Computed values

| Crystal | Symmetry | System | Theory | Remark | Result |
|---|---|---|---|---|---|
| rhombohedral perovskite BiAlO3 | - | (0001) plane strained biaxially by -3%, remaining dimensions unchanged | RPBE | - | electron effective mass 0.37 m₀ |
| Hf2AlC MAX phase | - | - | MACE-MPA-0 (machine-learned potential) | without LO-TO splitting | highest phonon wavenumber at q = 0 (without LO–TO splitting) 461 cm-1 |
| SnCSi6 | R3m, rhombohedral | +1% (0001) biaxial strain | PBE | - | cell parameter a 7.597 angstrom; unit-cell edge length c 9.294 angstrom; ρ 3.209 g cm⁻³; avg. NN distance rNN 2.187 angstrom; shortest C–neighbor distance in the first coordination shell 2.039 angstrom; d_max from C to its first coordination shell 2.039 angstrom |
| Ge2PtS3Se3 | - | atomically thin sheet | PBE | - | avg. NN distance rNN 2.446 angstrom; height difference Δz between the highest and lowest atoms 3.079 angstrom; cell parameter a 3.591 angstrom; b-axis lattice constant 18.38 angstrom; mean bond length between the Ge site and its 6 nearest neighbours 2.515 angstrom |
| SnMgSiGeN4 | Cm | -1% biaxial strain in the (001) plane | r²SCAN | - | strain energy per atom 2.410 meV per atom; avg. in-plane stress (+ = tension) -2.813 GPa |
| SrPbSn2O6 | P4/mmm, tetragonal | - | MACE-MPA-0 (machine-learned potential) | - | ΔHf -1.9 eV atom⁻¹ |
| Nb2Te3Se | - | atomically thin sheet | HSEsol | - | computed VBM–CBM gap 0.0 eV |
| magnesium silicon nitride (MgSiN2) | P3m1, trigonal | +1.5% (0001) biaxial strain | SevenNet-l3i5 (machine-learned potential) | - | strain energy per atom 5.998 meV per atom; avg. in-plane stress (+ = tension) 5.559 GPa |